When Hf(OEt)4 adsorbed on Si(100)-(2×1), with one Cl on each dimer atom (coverage 0.42 per nm², reacted: HfC8H20O4Cl2 (with Cl2 from the surface, on Si)) is calculated with rev-vdW-DF2//r2SCAN+rVV10 (remark: not checked against measurements; counts from the monomer, though the vapour can be largely dimers; other products may be lower), the reactive adsorption energy from the gas (negative if exothermic) is -1.10 eV.